First-principles data

HSE predicts that trigonal RbK2ScV2O8 in P-3m1 has a calculated direct gap E<sub>g</sub>^dir of 4.81 eV and a bandgap calculated with spin–orbit coupling (SOC) of 4.71 eV.

HSE gives monoclinic C<sub>12</sub>H<sub>15</sub>BrN<sub>2</sub>O<sub>2</sub> in No. 11 a calculated direct gap E<sub>g</sub>^dir of 4.18 eV and a bandgap calculated with spin–orbit coupling (SOC) of 4.18 eV.